First-principles data

Q: What does DFT-r2SCAN give for TiAuAl2 (space group No. 123)?
A: The E_form is -0.55 eV per atom.

Task: estimate the rVV10 result for Ti3CN2 (space group No. 63) (remark: doubtful: it includes the strain energy of another functional's geometry).
Answer: E_form -1.51 eV per atom

Q: What does MACE-MPA-0 (machine-learned potential) give for Ag2CuSnSe4 (space group No. 82)?
A: The E_form is -0.24 eV per atom.

Task: estimate the DFT-PBEsol result for MnFeCo2 (space group I-4m2) (remark: doubtful).
Answer: E_form -0.01 eV per atom

Task: estimate the DFT-PBEsol result for La4OsRhFe2Si8 (space group No. 8).
Answer: E_form -0.79 eV per atom

Task: estimate the DFT-HSE06 result for Al2SiSe (space group No. 122).
Answer: E_form -0.38 eV per atom

Task: estimate the SOGGA result for K2Mg2Si2O7 (space group P-31m) (remark: doubtful: it includes the strain energy of another functional's geometry).
Answer: E_form -2.62 eV per atom

Q: What does PET-OMat-S (machine-learned potential) give for TiAgIn (space group No. 12)?
A: The E_form is -0.06 eV per atom.

Q: What does PET-MAD-S 1.6 (machine-learned potential) give for MgSc2B6 (space group No. 191)?
A: The E_form is -0.69 eV per atom.

Q: What does DFT-PBEsol give for laurionite-type HPbOI?
A: The E_form is -1.05 eV per atom.

Q: What does SevenNet-l3i5 (machine-learned potential) give for a sheet of TaMoS3Se (space group Pmc21) (1 layer) (remark: doubtful: it includes the strain energy of another functional's geometry)?
A: The E_form is -0.92 eV per atom.

Q: What does DFT-HSE06 give for HfZr2AlN (space group No. 63)?
A: The E_form is -1.06 eV per atom.

Task: estimate the DFT-HSE06 result for V4Rh5 (space group No. 139) (remark: doubtful: it includes the strain energy of another functional's geometry).
Answer: E_form -0.42 eV per atom

Q: What does DFT-r2SCAN give for Ru2AlSi (space group P4/mmm)?
A: The E_form is -0.77 eV per atom.

Q: What does DFT-PBEsol give for Zn4SiGe3O12 (space group No. 146)?
A: The E_form is -1.72 eV per atom.

Task: estimate the r2SCAN+SOC result for CdSnAsSb (space group No. 160) (remark: doubtful: it includes the strain energy of another functional's geometry).
Answer: E_form -0.12 eV per atom